Simulation summary

## zincite (ZnO), Va_Zn–Mg_Zn pair, charge -1, spin 1/2, about Cs symmetry, nucleus: Zn with 4 O at 1.96 to 1.98 Å, 3.55 Å from the atom with the most spin
DD-PBE0 on HSE06 geometries results
remark: the isotropic part lacks core polarization
isotropic hyperfine coupling constant of ⁶⁷Zn: -1.85 MHz
b(⁶⁷Zn) (hyperfine convention A∥ = a + 2b): -0.11 MHz

## InGaZnO4 [P2/m, no. 10], N_O–Al_Zn pair, Ga and Zn ordered in rows, charge +1, spin 1/2, on the O site with 2 Ga and 2 Zn at a mean 2.03 Å, about Cs symmetry, nucleus: Zn with 4 O at 1.93 to 2.03 Å, 2.55 Å from the atom with the most spin
PBEsol on HSE06 geometries results
remark: the isotropic part lacks core polarization
isotropic hyperfine coupling constant of ⁶⁷Zn: -12.2 MHz
b(⁶⁷Zn) (hyperfine convention A∥ = a + 2b): 3.20 MHz